Computed values

- methylated amorphous SiO2 (a model of SiOCH), with 2.8 Si-CH3 and 1.4 OH per nm², reaction HCOOH → CH2O2(CH3)* (in which the surface's Si-C bond parts, with what it took from the surface in brackets), 1.45 nm² cell, gas at 10 Pa: transition-state theory on ωB97M-V//r²SCAN+rVV10 (remark: r2SCAN+rVV10 missed its lab check on sticking probabilities; one patch of a glass that a learned potential made; the slab may have a lower form; with estimated vibrations) log10 of the net rate per site in s⁻¹, ignoring competing reactions (150 °C) -30.8, log10 of the net rate per site in s⁻¹, ignoring competing reactions (250 °C) -25.1, log10 of the net rate per site in s⁻¹, ignoring competing reactions (350 °C) -21.2, log10 of the net rate per site in s⁻¹, ignoring competing reactions (450 °C) -18.4
- amorphous HfO2 with 6.7 OH per nm², reaction O-H* + HfI4 → O-HfI3* + HI at a full inhibitor layer of butanethiol (bound by BuSH + OH* → C4H9S* + H2O; 3.3 per nm²), 1.19 nm² cell, gas at 10 Pa: transition-state theory on HSE06-D3(BJ)//r²SCAN+rVV10 (remark: not checked against measurements; one patch of a glass that a learned potential made; with estimated vibrations) log10 of the net rate per site in s⁻¹, ignoring competing reactions (150 °C) -4.6, log10 of the net rate per site in s⁻¹, ignoring competing reactions (250 °C) -1.3, log10 of the net rate per site in s⁻¹, ignoring competing reactions (350 °C) -0.2
- bare W(110), reaction MoCl5 → MoCl4* + Cl* at a full inhibitor layer of methanethiol (bound by MeSH → CH3S* + ½ H2; 8.1 per nm²), less one molecule per cell,, 1.48 nm² cell, gas at 10 Pa: transition-state theory on rev-vdW-DF2//r²SCAN+rVV10 (remark: not checked against measurements; a product has no bond to the surface, and might desorb; each molecule is taken to wait as the bound ion; the adsorbed precursor is ionized, so this holds only at about one per cell; the product can fall back, so it assumes a further step that takes 1 s; the reference layer relaxed to a lower form; with estimated vibrations) log10 of the net rate per site in s⁻¹, ignoring competing reactions (250 °C) -8.1, log10 of the net rate per site in s⁻¹, ignoring competing reactions (400 °C) -6.5, log10 of the net rate per site in s⁻¹, ignoring competing reactions (550 °C) -6.7
- amorphous Al₂O₃ with 7.2 OH per 100 Å² of surface, reaction O-H* + WF6 → O-WF5* + HF at a full inhibitor layer of bis(dimethylamino)dimethylsilane (bound by SiMe2(NMe2)2 + H* → SiC4H12N* + C2H7N; 1.8 per nm²), supercell area 1.11 nm², p_gas = 10 Pa: transition-state theory on optB88-vdW//r²SCAN+rVV10 (remark: not checked against measurements; from a constrained structure, not a true saddle; one patch of a glass that a learned potential made; the slab has a lower form; the top may be a constrained point on the way into the layer; with estimated vibrations) log10 of the net rate per site in s⁻¹, ignoring competing reactions (250 °C) -1.8, log10 of the net rate per site in s⁻¹, ignoring competing reactions (400 °C) -1.3, log10 of the net rate per site in s⁻¹, ignoring competing reactions (550 °C) -0.9